| Compound | Symmetry | System | Method | Theoretical maximum bandgap in the neighbourhood of the Fermi energy [eV] | Theoretical energy of the lowest unoccupied state relative to the highest occupied state [eV] | lab value |
|---|---|---|---|---|---|---|
| TlAgSe | Pnma | Cl replacing Se, substitution level 1/8 | DFT-LDA | 0.619 | 0.000 | - |
| SbSeI (antimony selenoiodide) | Pnma | - | HSE06@PBE | 1.955 | 1.955 | optical gap = 1.63 eV (optical absorption) |
| α-beryllium oxide | - | - | HSE06@PBE | 9.515 | 9.515 | band gap = 10.4 eV |
| TiZrHf2O8 | Pm | - | RPBE | 3.121 | 3.121 | - |